| compound | space group | system | functional | remark | result | observed |
|---|---|---|---|---|---|---|
| orthorhombic La2AsTe | No. 59 | - | GGA-PBEsol | - | formation energy per atom -1.6 eV atom⁻¹ | - |
| tetragonal HfZr2NbN4 | No. 123 | substitutional Ti on the Zr site, 1 of 8 replaced | TM | doubtful: it includes the strain energy of another functional's geometry | substitutional energy 0.2 eV | - |
| triclinic Ca4TiN4 | No. 2 | substitutional Sc on the Ti site, 1 of 4 replaced | GGA-PBEsol | doubtful: the moment doesn't fit the electron count, so bands are partly filled on this k-mesh | total magnetization of the cell 0.767 μ_B; maximum spin magnetic moment on a single atom 0.111 μ_B | - |
| CdSe | Pmmn | - | HSE | - | formation energy per atom -0.7 eV atom⁻¹ | CdSe (P63mc): formation enthalpy -136 kJ/mol |
| tetragonal Sr2AlBiO6 | No. 87 | - | HSE | - | calculated largest E_g near the Fermi energy 2.565 eV; calculated gap between the highest occupied and lowest unoccupied levels 2.311 eV | - |
| rhombohedral HgIn4As4Se(11-20) surface | No. 160 | film 8.6 angstroms in thickness | AM05 | - | calculated bandgap energy 1.0 eV | - |
| tetragonal Mn4CuAl5 | No. 123 | neutral vacancy on the Cu sublattice, periodic cell with 40 atoms | PBEsol+DMFT | - | long-time d-shell moment in the paramagnet (maximum over sites) 2.629 μ_B; max. instantaneous d moment 3.000 μ_B | - |
| tetragonal NbNi2Si2 | No. 139 | substitutional Cu on the Ni site, 1 of 10 replaced | GGA-PBEsol | - | substitutional energy 0.8 eV | - |
| tetragonal Y2Sb4O8BrCl | No. 139 | - | DFT-LDA | - | formation energy per atom -2.5 eV atom⁻¹ | - |
| Ca3Hf2TaN6 | C2/m | (100) surface, 20.8 Å film | r²SCAN | - | average DOS within approximately ±0.2 eV of the Fermi level 0.153 states/eV per atom | - |
| tetragonal Na2AgAsS4(100) surface | No. 82 | film 7.0 angstroms in thickness | DFT-LDA | - | ionization potential 6.1 eV | - |
| hexagonal ScCo3B2 | No. 191 | substitutional Hf on the Sc site, 1 of 6 replaced | GGA-PBEsol | - | average DOS within approximately ±0.4 eV of the Fermi level 0.578 states/eV per atom | - |